Computed values

We ran HSE06 on a nearest-neighbor Hᵢ–Ca_Hf pair in monoclinic HfO₂ (lowest-energy configuration for each charge state) (remark: the pair may not be bound; it may have changed its form; not checked against measurements) and found that its change in formation energy at -2% biaxial strain in the (001) plane (charge -3, Fermi level at the valence band top) is 501 meV.
We ran r2SCAN on a Zn atom (bonded to 4 O; 3.32 Å from the defect) at an O vacancy (charge +2; the missing O was bonded to 4 In; nearest metals In at 2.2 Å, In at 2.3 Å, In at 2.4 Å, In at 2.8 Å and Zn at 3.2 Å) in a-In-Zn-O (cation ratio In:Zn = 1:1) (remark: such values missed their lab check; a learned potential made the glass; the sign means little, as η is near 1) and found that its quadrupole coupling C_Q of ⁶⁷Zn is -23.1 MHz and its field-gradient asymmetry η is 0.94.
When P on Al's site in wurtzite AlN (space group P63mc) (net spin 1 μB at charge -1 and 0 μB at charge -2) is calculated with HISS (remark: one charge is never the lowest (negative U); this method missed its lab check), the transition level above valence band (-1/-2) is 5.01 eV and the transition level below conduction band (-1/-2) is 1.61 eV.
When the reaction N2O* → NO* + N* on Rh(111) precovered with 1.9 (MeCp) per nm² (1.57 nm² cell) is calculated with harmonic transition-state theory on RPBE//rev-vdW-DF2, the log10 of the backward rate constant in s⁻¹ (300 °C, per site at unit coverages) is -5.7 and the log10 of the reaction probability per collision from the gas (300 °C, if the layer doesn't block it) is -9.9.